gaseous V(SH)4⁺, singlet, cation of: tetrakis(sulfanyl)vanadium
functional: ωB97X-D3(BJ)
shortest V-S distance (center to ligand): 2.123 Å
longest V-S distance (center to ligand): 2.152 Å
smallest S-V-S angle: 104 degrees
largest S-V-S angle: 118 degrees